compound, symmetry, system, theory, remark, result
the gas-phase dissociative electron attachment e⁻ + YEtCl2 → YEtCl⁻ + Cl, -, -, ωB97M-V//ωB97X-D3(BJ), not checked against measurements, thermochemical threshold energy at 0 K 4.40 eV
amorphous InGaZnO4 of low density (5.24 g/cm³), -, "In atom (neighbours O at 2.11, 2.12, 2.14, 2.19, 2.24 and 2.36 Å; nearest metal Ga at 3.00 Å; 5.23 Å from the defect) at an O vacancy (charge +1; the missing O was bonded to 1 In and 2 Zn; nearest metals Zn at 1.7 Å, In at 2.2 Å, Zn at 2.3 Å, Zn at 3.7 Å and In at 4.0 Å)", HSE06 on r2SCAN geometries, a learned potential made the glass; this form is never the stable one in HSE06, net s spin on the atom (in its PAW sphere) 0.004 electrons; net p spin on the atom (in its PAW sphere) 0.003 electrons; net d spin on the atom (in its PAW sphere) 0.002 electrons
CH3CCHC(CH3)O on the Al/Rh-terminated (110) surface of RhAl, -, -, rev-vdW-DF2, this method missed its lab check, "formation energy (against CH4(g), H2O(g) and H2(g)) 4.46 eV"
zinc-blende ZnSe, F-43m, Ta substitutional on Zn, DD-RSH-CAM, -, zero phonon line (electron capture at charge +2) 2.00 eV; relaxation energy (electron capture at charge +2) 0.33 eV; mean phonon energy (electron capture at charge +2) 26 meV; lower bound on the Huang Rhys factor (electron capture at charge +2) 12.5; classical barrier to nonradiative capture (electron capture at charge +2) 2.12 eV; emission peak if radiative (electron capture at charge +2) 1.67 eV
gaseous NbF2⁻, -, "triplet, anion of: niobium difluoride", ωB97X-D3(BJ), -, Nb-F distance (center to ligand) 1.923 Å; F-Nb-F angle 180 degrees
Ru(OH)* + H* -> Ru* + H2O* on ruthenium(0001), -, -, rev-vdW-DF2, "this method missed its lab check; the saddle is only one stage's, and another may be higher; DFT didn't follow the whole path", activation barrier from the separately adsorbed reactants 1.50 eV
ClF3 adsorbed on the α-cristobalite SiO2 (101) surface with 2.4 OSiMe3 nm⁻² and 2.4 OH nm⁻², -, "non-dissociative adsorption, θ = 0.61 nm⁻²", r2SCAN+rVV10, "distant slab atoms move, so it may depend on the cell's size; one of several forms of this termination; at best metastable, as a reacted form is lower in r2SCAN+rVV10", net Bader charge on the adsorbate -0.10 e; vacuum level shift on adsorption 0.17 eV
TaN, P-6m2, "free-standing 0.72 nm thick (0001) film, 5 atomic layers, both faces Ta-terminated, with 6.7 Cl atoms/nm² adsorbed in an ordered layer on the top face, 300 K, current along [11-20]", RPBE on rescaled r2SCAN geometries, not checked against measurements; a slightly lower magnetic state may exist; the adsorbed atoms are so close that they probably repel and overlap, ballistic conductance per width (Fermi level shifted by -0.2 eV) 6.72 G₀/nm; ballistic conductance per width (Fermi level shifted by -0.1 eV) 5.78 G₀/nm; ballistic conductance per width (Fermi level shifted by +0.1 eV) 3.46 G₀/nm; ballistic conductance per width (Fermi level shifted by +0.2 eV) 2.62 G₀/nm
3C-SiC, F-43m, "W on C's site, charge +4, W relaxed off the site, like an interstitial beside a vacancy, no free-carrier scattering, 1e20 defects/cm³", HSE06 (partly with r2SCAN force constants) + T-matrix and Boltzmann transport, the same calculation in r2SCAN missed its lab check on dopants that give free carriers; the defect's scattering is probably a little low; may not be converged in the phonon mesh, reduction of the lattice thermal conductivity at 300 K 81 %; added thermal resistivity at 300 K 8.1 m K/kW
gas-phase dissociative electron attachment e⁻ + MoCp2(NH2)2 → MoCp(NH2)2 + Cp⁻, -, -, r2SCAN-D4//ωB97X-D3(BJ), not checked against measurements; a ground state's spin is unsure, thermochemical threshold energy at 0 K 0.52 eV
"substrate-free Hf0.5Zr0.5O2 film 5 cation layers thick, cut parallel to the (112) plane of the tetragonal P42/nmc crystal", -, "Miller indices referred to a 3.6 × 3.6 × 5.2 Å cell, alternating Hf and Zr planes, clean surface", PBEsol on r2SCAN+rVV10 geometries, "not checked against measurements; the film left that phase as it relaxed, and what it became depends on the search", "excess energy per surface area (mean of both faces, relative to the crystal) 1.544 J/m²; energy relative to the bulk monoclinic (P21/c) phase 813.2 meV per cation; magnitude of the difference between its faces' vacuum levels 0.00 eV"
an isolated pair of neutral Kr and Te atoms, -, "lowest electronic state found, classical scattering by the repulsive part of the potential, by centre-of-mass energy", scalar-relativistic r2SCAN, not checked against measurements, momentum-transfer cross section (at 100 eV) 5.46 Å²; momentum-transfer cross section (at 300 eV) 3.34 Å²; momentum-transfer cross section (at 1000 eV) 1.83 Å²; momentum-transfer cross section (at 3000 eV) 0.954 Å²
gaseous GeF2(NH2), -, name: amidodifluorogermanium, ωB97X-D3(BJ), -, Ge-F distance (center to ligand) 1.740 Å; Ge-N distance 1.831 Å; F-Ge-F angle 106 degrees; F-Ge-N angle 105 degrees
the reaction CH3CCHCCH* → CH2CCHCCH* + H* on Al/Ir-terminated IrAl(110), -, -, optB88-vdW//rev-vdW-DF2, not checked against measurements, reaction energy (each species adsorbed separately) 0.10 eV
amorphous gallium zinc oxide with an atomic Ga:Zn ratio of 1:1, -, "Zn atom (neighbours O at 1.93, 2.01, 2.05 and 2.06 Å; H at 1.73 Å; nearest metal Zn at 2.97 Å; 1.73 Å from the defect) at interstitial H (charge 0; as H on metal; nearest metals Zn at 1.7 Å, Zn at 2.0 Å, Ga at 3.0 Å, Ga at 3.1 Å and Ga at 3.1 Å)", HSE06 on r2SCAN geometries, a learned potential made the glass; this form is never the stable one in HSE06, net s spin on the atom (in its PAW sphere) -0.001 electrons; net p spin on the atom (in its PAW sphere) 0.009 electrons; net d spin on the atom (in its PAW sphere) 0.084 electrons
Sc-substituted polar orthorhombic Hf0.75Zr0.25O2 with Sc on 6.25% of cation sites and 1.56% of the O sites vacant to compensate it, -, "relaxed lattice parameters and positions (zero stress), one Hf23Zr7Sc2O63 SQS, no configurational averaging", r2SCAN+rVV10, -, volume per cation site 33.31 Å³; mean polar displacement of the anions from their fluorite sites 0.273 Å
Pr-substituted polar orthorhombic HfO2 with Pr on 12.5% of cation sites and 3.12% of the O sites vacant to compensate it, -, "relaxed lattice parameters and positions (zero stress), one Hf28Pr4O62 SQS, no configurational averaging", r2SCAN, not checked against measurements; the polar phase is strongly distorted, Hill bulk modulus 187 GPa; Hill shear modulus 88 GPa
gas-phase dissociative ionization e⁻ + GaCl2(NHtBu) → GaCl(NHtBu)⁺ + Cl + 2 e⁻, -, -, ωB97M-V//ωB97X-D3(BJ), not checked against measurements, thermochemical threshold energy at 0 K 11.23 eV
amorphous indium gallium oxide with an atomic In:Ga ratio of 2:1, -, "In atom (bonded to 6 O at 2.08 to 2.50 Å), pristine, quenched model 2", r2SCAN, "such values missed their lab check, which had only other elements; a learned potential made the glass", quadrupole coupling C_Q of ¹¹⁵In 237 MHz; field-gradient asymmetry η 0.76
[TiO(C7H3NO4)(H2O)3] (solvent: water), -, "pentagonal bipyramidal, singlet, ligand bound by 2 carboxyl O and 1 ring N; ligand, in any protonation state: dipicolinate", ωB97M-V/SMD//B3LYP-D4 with no outer waters, -, intrinsic atomic orbital charge on Ti 1.36 e; intrinsic atomic orbital charge on the dipicolinate ligand -1.16 e; intrinsic atomic orbital charge on the oxo ligand -0.64 e; mean intrinsic atomic orbital charge per water ligand 0.15 e; intrinsic atomic orbital charge on the most positive H 0.437 e
"bare, unpassivated (110) RuAl", -, "surface Al atom (bonded to 6 Ru and 3 Al, and to 2 O and Ru of the adsorbate; 0.1 Å below the adsorbate-free surface's top heavy atom; one of 2 alike) beside intact adsorbed RuO4, at a coverage of 1.00/nm²", PBEsol ΔSCF on r2SCAN+rVV10 geometries, "its lab check passed, but had no case like this; partly dissociated, with a bond stretched by over 18%; at best metastable, as a reacted form is lower", core-level Al 2p3/2 binding-energy shift (relative to the substrate's own line) 0.93 eV
a-InGaZnO (In:Ga:Zn = 4:2:3), -, "O atom (bonded to 2 Ga and 1 Zn; 2.68 Å from the defect) at interstitial H (charge -1; as H on metal; nearest metals Ga at 1.8 Å, In at 1.8 Å, Zn at 2.5 Å, In at 2.8 Å and Ga at 2.8 Å)", HSE06 on r2SCAN geometries, such values missed their lab check; a learned potential made the glass; usually not the lowest form at this charge, quadrupole coupling C_Q of ¹⁷O 6.00 MHz
Hf(NEt2)4 adsorbed on β-Si3N4(0001) with 6.0 NH2 and 6.0 NH per nm², -, "non-dissociative adsorption, θ = 0.67 nm⁻²", ωB97M-V//r2SCAN+rVV10, not checked against measurements, adsorption energy (negative if bound) -1.10 eV
titanium incorporated at one Si lattice site 4.2 Å beneath the TaSi2(10-12) surface (Si-terminated), -, -, RPBE on rescaled rev-vdW-DF2 geometries, the same calculation in rev-vdW-DF2 missed its lab check on pure metals, "substitution energy (Ti taken from solid Ti, Si returned to solid Si) 0.95 eV"
non-crystalline HfO2 with 6.7 surface OH groups per square nanometer, -, "bis(ethylcyclopentadienyl)ruthenium adsorbed on a full inhibitor layer of acetic acid (bound by AcOH + OH* → C2H3O2* + H2O; 6.7 per nm²), 1.19 nm² surface unit cell, gas-phase pressure of 10 Pa", transition-state theory on rev-vdW-DF2//r2SCAN+rVV10, not checked against measurements; one patch of a glass that a learned potential made; with estimated vibrations, "log10 of the equilibrium fractional coverage by the intact molecule, ignoring reactions (250 °C) -8.9"
a-Y2Si2O7, -, "reaction Si-O + H2O → Si-OH + H-O of one molecule with one Si-O bond, scission of one typical 1.64 Å bond, first shell of attacked Si: 4 O, of departing O: 1 Si + 2 Y, O-centered angles involving this bond 97° and 124°", r2SCAN on r2SCAN+rVV10 geometries, "barely checked against measurements; a learned potential made the glass; other bonds change too; probably about 0.2 eV too low, to judge by coupled cluster on molecules; the search is unsure in glasses with a metal; the highest of 2 saddles; includes the molecule's move from another atom, where it may react more easily; a higher saddle may lie on the way", activation barrier (from the molecule's lowest state beside the bond) 1.49 eV
CH3C(N)NC(CH2)CO on the (111) surface of copper, -, -, RPBE//rev-vdW-DF2, the same calculation in rev-vdW-DF2 missed its lab check, "formation energy (against CH4(g), H2O(g), NH3(g) and H2(g)) 10.79 eV"
otherwise H-covered Si(110), -, "reaction SiCl3* + H* → SiCl2* + HCl(g) (elimination from an adsorbed fragment; the group's Cl leaves with the other site's H, and its Si atom bonds to that site) at two bonded surface atoms (Ge-SiCl3 and Ge-H), 1.25 nm² cell", r2SCAN+rVV10, "its k-points omit Γ, so the gap may be too wide", "highest occupied level of the slab (before the step, relative to vacuum) -5.62 eV; lowest unoccupied level of the slab (before the step, relative to vacuum) -3.57 eV; highest occupied level of the slab (after the step, with any gaseous product gone, relative to vacuum) -5.39 eV; lowest unoccupied level of the slab (after the step, with any gaseous product gone, relative to vacuum) -3.57 eV"
anatase TiO2 co-doped with 1 In substituting for Ti and 1 interstitial H per 8 formula units, -, "lowest-energy configuration found, relaxed to zero stress, space group Cm", PBEsol, not checked against measurements, "lowest zone-center optical phonon (25-atom cell, no LO-TO splitting) 57 cm-1; highest zone-center optical phonon (25-atom cell, no LO-TO splitting) 3280 cm-1"
clean Si(100)-p(2×2) with buckled dimers, -, "S atom (in SH; bonded to H, and to Si of the surface) of reacted H2S (split into SH (on Si) and H (on Si)), at a coverage of 0.85/nm²", PBEsol ΔSCF on r2SCAN+rVV10 geometries, not checked against measurements; other products may be lower, core-level S 2p3/2 binding-energy shift (relative to S bonded to 2 H in gaseous H2S) -3.06 eV
wurtzite CoO(0001) with 5.7 bridging OH per nm² (a model of cobalt's native oxide), -, "pyridine adsorbed, 1.40 nm² cell", transition-state theory on HSE06-D3(BJ)//r2SCAN+rVV10, not checked against measurements; includes a rearrangement of the surface, Arrhenius activation energy of molecular desorption (250 °C) 0.93 eV; log10 of the rate constant of molecular desorption in s⁻¹ (150 °C) 5.7; log10 of the rate constant of molecular desorption in s⁻¹ (250 °C) 7.8; log10 of the rate constant of molecular desorption in s⁻¹ (350 °C) 9.2; log10 of the rate constant of molecular desorption in s⁻¹ (450 °C) 10.3
Bi-substituted polar orthorhombic HfO2 with Bi on 6.25% of cation sites and 1.56% of the O sites vacant to compensate it, -, "zero stress, single Hf30Bi2O63 SQS, single domain, axis 1 ∥ long axis, axis 3 ∥ P (fluorite reference)", r2SCAN, not checked against measurements, elastic constant C44 91 GPa; elastic constant C55 81 GPa; elastic constant C66 119 GPa